Calculated properties

formula	symmetry	case	theory	remark	result
Ag5PdAl9	R3	-	HSE06	-	density of electronic states g(E) within roughly 0.4 eV on either side of the Fermi level 0.229 states/eV per atom
In2AgCuBa4O8	I4/mmm	-	SOGGA	-	density of electronic states g(E) within roughly 0.4 eV on either side of the Fermi level 0.340 states/eV per atom
CuAg3Br8	R-3m	under 4 GPa pressure	PBEsol	-	density of electronic states g(E) within roughly 0.4 eV on either side of the Fermi level 0.754 states/eV per atom
SnVW2S8	Imm2	(010) biaxial strain, ε = -0.75%	BEEF-vdW	-	density of electronic states g(E) within roughly 0.4 eV on either side of the Fermi level 0.242 states/eV per atom; spin polarization near EF 31.92 %; largest atomic spin magnetic moment 1.144 Bohr magnetons
Ag2MgTeSe4	Imma	(010) biaxial strain, ε = -0.5%	PBEsol	-	density of electronic states g(E) within roughly 0.4 eV on either side of the Fermi level 0.344 states/eV per atom; E(ε) − E(0) 0.290 meV/atom; ⟨σ∥⟩ (tension positive) -0.435 GPa
G-phase Al12Mn	-	(001) biaxial strain, ε = +1.5%	LAK	-	density of electronic states g(E) within roughly 0.4 eV on either side of the Fermi level 0.271 states/eV per atom
Al3Ti6C2N	P6_322	(0001) biaxial strain, ε∥ = +1.5%, ε⊥ = 0	r²SCAN	-	density of electronic states g(E) within roughly 0.4 eV on either side of the Fermi level 0.381 states/eV per atom; E(ε) − E(0) 6.715 meV/atom; ⟨σ∥⟩ (tension positive) 5.505 GPa
Au8In2Bi	P-1	-	LAK	-	density of electronic states g(E) within roughly 0.4 eV on either side of the Fermi level 0.298 states/eV per atom
V2Ba3O6	I4/mmm	-	LDA	-	density of electronic states g(E) within roughly 0.4 eV on either side of the Fermi level 0.496 states/eV per atom; spin polarization near EF 64.66 %; largest atomic spin magnetic moment 1.393 Bohr magnetons
PdPtAu7	P-31m	-	vdW-DF-cx	-	density of electronic states g(E) within roughly 0.4 eV on either side of the Fermi level 0.396 states/eV per atom
Pt6PdFe5	Immm	-	r²SCAN	-	density of electronic states g(E) within roughly 0.4 eV on either side of the Fermi level 0.607 states/eV per atom; spin polarization near EF -46.40 %; largest atomic spin magnetic moment 3.418 Bohr magnetons
Sn3Bi2Sb6	R3m	under 1 GPa pressure	LDA	-	density of electronic states g(E) within roughly 0.4 eV on either side of the Fermi level 0.387 states/eV per atom
NiCo6Ti5	Immm	under 1.5 GPa pressure	MS-PBEl	-	density of electronic states g(E) within roughly 0.4 eV on either side of the Fermi level 0.737 states/eV per atom
Ge2Sb2Se5	P3m1	-	r²SCAN+rVV10	-	density of electronic states g(E) within roughly 0.4 eV on either side of the Fermi level 0.317 states/eV per atom; E_rel (reference: P-3m1 ordering, 29% unlike pairs) 47.06 meV/atom
Pd12NbZrSb2	I4/mmm	-	PBEsol	-	density of electronic states g(E) within roughly 0.4 eV on either side of the Fermi level 0.494 states/eV per atom; G_VRH 68.37 GPa; polycrystalline Young's modulus (Hill) 183.0 GPa; elastic modulus C11 248.0 GPa; elastic modulus C12 156.5 GPa; elastic modulus C13 156.3 GPa
TiZrHfCo6Si6	Fmm2	-	TM	-	density of electronic states g(E) within roughly 0.4 eV on either side of the Fermi level 0.548 states/eV per atom
Fe3SrBa2O9	P-3m1	strained +2.25% in shear between [11-20] and [1-100]	r²SCAN+rVV10	doubtful: the cells may differ in a second way, such as a distortion that only some of them made, so their differences needn't come from the stated change	density of electronic states g(E) within roughly 0.4 eV on either side of the Fermi level 0.140 states/eV per atom; spin polarization near EF 35.61 %; largest atomic spin magnetic moment 3.316 Bohr magnetons
Fe4Se5	Cmcm	-	r²SCAN	not the ground state; doubtful: it relaxed to a cell whose proportions differ from the given one's by over 8%	density of electronic states g(E) within roughly 0.4 eV on either side of the Fermi level 0.743 states/eV per atom; spin polarization near EF -15.78 %; largest atomic spin magnetic moment 3.483 Bohr magnetons
MoNbC2	P-62m	-	HSE06	doubtful: the average over energy may be far from the value at the Fermi level itself, and can even change the other way	density of electronic states g(E) within roughly 0.4 eV on either side of the Fermi level 0.475 states/eV per atom
Y4CoCuPd	P2/m	-	HSE06	-	density of electronic states g(E) within roughly 0.4 eV on either side of the Fermi level 0.577 states/eV per atom
Lu2NO	P4/mmm	-	PBEsol	-	density of electronic states g(E) within roughly 0.4 eV on either side of the Fermi level 0.213 states/eV per atom; total energy with respect to the R-3m-ordered phase 29.78 meV/atom
W2Ti	P6_3/mmc	-	r²SCAN+SOC	-	density of electronic states g(E) within roughly 0.4 eV on either side of the Fermi level 0.556 states/eV per atom
NbTa2Se4	Pm	-	r²SCAN	-	density of electronic states g(E) within roughly 0.4 eV on either side of the Fermi level 0.385 states/eV per atom
Ir2Pd2CoNi3Si4	Fmm2	C2 order	BEEF-vdW	-	density of electronic states g(E) within roughly 0.4 eV on either side of the Fermi level 0.540 states/eV per atom